compound, case, functional, remark, O K-edge absorption threshold (taken at a cross-section of 0.25 Mb) [eV], O K-edge absorption centroid position in the 528–548 eV window [eV], photon energy at the only peak of the oxygen K-edge X-ray absorption spectrum [eV]
amorphous InGaZnO4 generated with a cooling rate of 3 K/ps, "O atom (neighbours Ga at 1.85 Å (which has 4 O), In at 2.06 Å (5 O), In at 2.26 Å (5 O); 3.21 Å from the defect) at an O vacancy (charge 0; the missing O was bonded to 3 In and 1 Zn; nearest metals Zn at 1.7 Å, In at 1.8 Å, In at 2.6 Å, In at 3.1 Å and In at 3.3 Å), 1 eV broadening, energy scale calibrated to ZnO's measured peak", r2SCAN with half a core hole, such values missed their lab check; a learned potential made the glass, 531.18, 538.42, 537.4